gas-phase ion-pair formation e⁻ + HfF(NMe2) → HfF⁻ + NMe2⁺ (rearranged) + e⁻
functional: ωB97M-V//ωB97X-D3(BJ)
remark: not checked against measurements
thermodynamic threshold (T = 0 K): 9.59 eV

gas-phase ion-pair formation e⁻ + Y(iPr-fmd)3 → Y(iPr-fmd)2⁺ + iPr-fmd⁻ + e⁻, iPr-fmd: N,N'-diisopropylformamidinato
functional: B2GP-PLYP-D3(BJ)//ωB97X-D3(BJ)
remark: not checked against measurements
thermodynamic threshold (T = 0 K): 7.39 eV

gas-phase dissociative electron ionization of the NbCl<sub>5</sub>–tetrahydrofuran adduct, e⁻ + NbCl<sub>5</sub>(thf) → NbCl<sub>4</sub>(thf)⁺ + Cl + 2 e⁻, thf: tetrahydrofuran
functional: PBE0-D3(BJ)//ωB97X-D3(BJ)
remark: not checked against measurements
thermodynamic threshold (T = 0 K): 9.96 eV

gas-phase dissociative ionization e⁻ + Pd(OH)(dmap) → Pd(OH)⁺ + dmap + 2 e⁻, dmap: 1-dimethylamino-2-propoxo
functional: B2GP-PLYP-D3(BJ)//ωB97X-D3(BJ)
remark: not checked against measurements; the double hybrid and the other functionals disagree
thermodynamic threshold (T = 0 K): 12.54 eV

the gas-phase ion-pair formation e⁻ + AsMe2(NHtBu) → AsMe2⁻ + NHtBu⁺ (rearranged) + e⁻
functional: B2GP-PLYP-D3(BJ)//ωB97X-D3(BJ)
remark: not checked against measurements
thermodynamic threshold (T = 0 K): 7.04 eV

gas-phase dissociative ionization e⁻ + Me2S2 → SMe⁺ (rearranged) + SMe + 2 e⁻, parent molecule: dimethyl disulfide
functional: CCSD(T)//ωB97X-D3(BJ)
remark: not checked against measurements
thermodynamic threshold (T = 0 K): 10.57 eV

the gas-phase ion-pair formation e⁻ + Fe(CO)4(NCMe) → Fe(CO)3(NCMe)⁻ (rearranged) + CO⁺ + e⁻, NCMe: acetonitrile
functional: ωB97M-V//ωB97X-D3(BJ)
remark: not checked against measurements; the double hybrid and the other functionals disagree
thermodynamic threshold (T = 0 K): 13.72 eV

gas-phase ion-pair formation e⁻ + SiF3(hmds) → SiF2(hmds)⁺ (rearranged) + F⁻ + e⁻, hmds: bis(trimethylsilyl)amido
functional: PBE0-D3(BJ)//ωB97X-D3(BJ)
remark: not checked against measurements
thermodynamic threshold (T = 0 K): 8.98 eV

gas-phase dissociative electron attachment e⁻ + SbH2(NEt2) → SbH2 + NEt2⁻
functional: PBE0-D3(BJ)//ωB97X-D3(BJ)
remark: not checked against measurements
thermodynamic threshold (T = 0 K): 1.30 eV

the gas-phase dissociative ionization e⁻ + SbH2(NiPr2) → SbH(NiPr2) + H⁺ + 2 e⁻
functional: ωB97M-V//ωB97X-D3(BJ)
remark: not checked against measurements
thermodynamic threshold (T = 0 K): 16.05 eV

gas-phase dissociative ionization e⁻ + La(OH)(OiPr)2 → La(OH)(OiPr)⁺ + OiPr + 2 e⁻
functional: B2GP-PLYP-D3(BJ)//ωB97X-D3(BJ)
remark: not checked against measurements
thermodynamic threshold (T = 0 K): 9.56 eV

gas-phase dissociative electron attachment e⁻ + SiMe3(OtBu) → SiMe2(OtBu) + CH3⁻
functional: CCSD(T)//ωB97X-D3(BJ)
remark: not checked against measurements
thermodynamic threshold (T = 0 K): 3.90 eV

the gas-phase dissociative ionization e⁻ + ZrCl(NMe2) → ZrCl + NMe2⁺ (rearranged) + 2 e⁻
functional: PBE0-D3(BJ)//ωB97X-D3(BJ)
remark: not checked against measurements; a ground state's spin is unsure
thermodynamic threshold (T = 0 K): 9.80 eV

gas-phase ion-pair formation e⁻ + Co(CO)2(NO)(NMe3) → Co(CO)(NO)(NMe3)⁻ + CO⁺ + e⁻
functional: ωB97M-V//ωB97X-D3(BJ)
remark: not checked against measurements; spin-contaminated
thermodynamic threshold (T = 0 K): 14.86 eV

gas-phase dissociative ionization e⁻ + Hf(OMe)4(PMe3) → Hf(OMe)4 + PMe3⁺ + 2 e⁻
functional: ωB97M-V//ωB97X-D3(BJ)
remark: not checked against measurements
thermodynamic threshold (T = 0 K): 8.28 eV

gas-phase ion-pair formation e⁻ + MnCp(CO)2(N2) → Mn(CO)2(N2)⁺ + Cp⁻ + e⁻
functional: PBE0-D3(BJ)//ωB97X-D3(BJ)
remark: not checked against measurements
thermodynamic threshold (T = 0 K): 8.73 eV

gas-phase dissociative electron attachment e⁻ + Se(NHMe)(NEtMe) → Se(NHMe)⁻ + NEtMe
functional: B2GP-PLYP-D3(BJ)//ωB97X-D3(BJ)
remark: not checked against measurements
thermodynamic threshold (T = 0 K): 0.53 eV

gas-phase dissociative electron attachment e⁻ + GaMe2(NEtMe) → GaMe2 + NEtMe⁻
functional: CCSD(T)//ωB97X-D3(BJ)
remark: not checked against measurements
thermodynamic threshold (T = 0 K): 2.93 eV

the gas-phase dissociative ionization e⁻ + Mo(vtms)(CO)5 → Mo(vtms)(CO)4 + CO⁺ + 2 e⁻, vtms: vinyltrimethylsilane
functional: PBE0-D3(BJ)//ωB97X-D3(BJ)
remark: not checked against measurements; a structure keeps a stray imaginary mode
thermodynamic threshold (T = 0 K): 15.30 eV

gas-phase ion-pair formation e⁻ + Pt(OH)(Me-amd) → Pt(OH)⁻ + Me-amd⁺ (rearranged) + e⁻, Me-amd: N,N'-dimethylacetamidinato
functional: ωB97M-V//ωB97X-D3(BJ)
remark: not checked against measurements
thermodynamic threshold (T = 0 K): 10.26 eV

dissociative ionization of the gas-phase pyridine adduct WOCl<sub>4</sub>·py by electron impact into WCl<sub>4</sub>·py⁺, neutral O and 2 electrons, py: pyridine
functional: r2SCAN-D4//ωB97X-D3(BJ)
remark: not checked against measurements
thermodynamic threshold (T = 0 K): 13.20 eV

gas-phase dissociative ionization e⁻ + Mg(NEtMe)2 → Mg(NEtMe) + NEtMe⁺ (rearranged) + 2 e⁻
functional: ωB97M-V//ωB97X-D3(BJ)
remark: not checked against measurements
thermodynamic threshold (T = 0 K): 8.24 eV

the gas-phase dissociative electron attachment e⁻ + Co(CO)2(NO)(PH3) → Co(CO)(NO)(PH3)⁻ + CO
functional: CCSD(T)//ωB97X-D3(BJ)
remark: not checked against measurements; some of this molecule's thresholds have a large triples correction
thermodynamic threshold (T = 0 K): 0.54 eV

the gas-phase dissociative ionization e⁻ + MoEtCl4 → MoCl4 + C2H5⁺ + 2 e⁻
functional: CCSD(T)//ωB97X-D3(BJ)
remark: not checked against measurements; some of this molecule's thresholds have a large triples correction
thermodynamic threshold (T = 0 K): 9.16 eV

gas-phase ion-pair formation e⁻ + PtMe2(PMe3) → PtMe2⁻ + PMe3⁺ + e⁻
functional: r2SCAN-D4//ωB97X-D3(BJ)
remark: not checked against measurements
thermodynamic threshold (T = 0 K): 8.46 eV

gas-phase ion-pair formation e⁻ + ZrH(iPr)3 → Zr(iPr)3⁺ (rearranged) + H⁻ + e⁻
functional: r2SCAN-D4//ωB97X-D3(BJ)
remark: not checked against measurements
thermodynamic threshold (T = 0 K): 7.23 eV

gas-phase dissociative ionization e⁻ + Y(NH2)(NEtMe)2 → Y(NH2)(NEtMe)⁺ (rearranged) + NEtMe + 2 e⁻
functional: B2GP-PLYP-D3(BJ)//ωB97X-D3(BJ)
remark: not checked against measurements
thermodynamic threshold (T = 0 K): 8.75 eV

dissociative electron ionisation of an isolated WF<sub>4</sub>Cl<sub>2</sub> molecule giving neutral WF<sub>3</sub>Cl<sub>2</sub>, F⁺ and 2 outgoing electrons
functional: CCSD(T)//ωB97X-D3(BJ)
remark: not checked against measurements; some of this molecule's thresholds have a large triples correction
thermodynamic threshold (T = 0 K): 21.67 eV

gas-phase dissociative electron attachment e⁻ + ZnCl2(SMe2) → ZnCl2⁻ + Me2S
functional: CCSD(T)//ωB97X-D3(BJ)
remark: not checked against measurements
thermodynamic threshold (T = 0 K): -0.25 eV

dissociative electron ionisation of an isolated NbF<sub>5</sub>(OH<sub>2</sub>) molecule giving neutral NbF<sub>4</sub>(OH<sub>2</sub>), F⁺ and 2 outgoing electrons
functional: CCSD(T)//ωB97X-D3(BJ)
remark: not checked against measurements
thermodynamic threshold (T = 0 K): 22.75 eV

gas-phase dissociative ionization e⁻ + GaMe2(iBu) → GaMe(iBu)⁺ + CH3 + 2 e⁻
functional: CCSD(T)//ωB97X-D3(BJ)
remark: not checked against measurements
thermodynamic threshold (T = 0 K): 8.95 eV

dissociative attachment of a free electron to PtBr<sub>2</sub>(CO)<sub>2</sub> (gas phase, products PtBr(CO)<sub>2</sub>⁻ and Br)
functional: CCSD(T)//ωB97X-D3(BJ)
remark: not checked against measurements
thermodynamic threshold (T = 0 K): -0.35 eV